Computed values

| compound | space group | theory | remark | formation energy [eV atom⁻¹] |
|---|---|---|---|---|
| Hg5SeTe4 | I-4m2, #119 | vdW-DF2 | - | -0.10 |
| Hf3TiRu2 | Amm2 | PET-OMat-S (machine-learned potential) | - | -0.46 |
| Zn2InBi2 | I4/mmm, #139 | HSE06 | - | 0.06 |
| Ta7In | Cmmm | HSE06 | doubtful: it includes the strain energy of another functional's geometry | -0.03 |
| Sc2NiCu2 | I4/mmm, #139 | r²SCAN | - | -0.34 |
| Sc2O2Se | Immm, #71 | LAK | doubtful: it includes the strain energy of another functional's geometry | -3.24 |
| CaNb2S6 | C2/m, #12 | LDA | doubtful: it includes the strain energy of another functional's geometry | -1.14 |
| Ti4TaAl5 | P4/mmm, #123 | PBEsol | - | -0.37 |
| CsNa4Cl5 | Immm, #71 | r2SCAN+rVV10 | doubtful: it includes the strain energy of another functional's geometry | -2.08 |
| HfMoS3Te | P3m1, #156 | RPA@r2SCAN | - | -0.92 |
| PbCd2SnSe4 | Pmmm, #47 | LDA | doubtful: it includes the strain energy of another functional's geometry | -0.42 |
| Cs3RbO2 | P-4m2 | LDA | - | -1.07 |
| As2S2Se | R3m, #160 | PET-OMAD-S+D3(BJ) (machine-learned potential) | - | -0.20 |
| Nb2MoIr | P4/mmm | PBEsol | - | -0.29 |
| MnGe4Te5 | I4, #79 | LDA | not the ground state; doubtful: it includes the strain energy of another functional's geometry | 0.00 |
| Hf7Mn2 | C2/m, #12 | r²SCAN | - | 0.01 |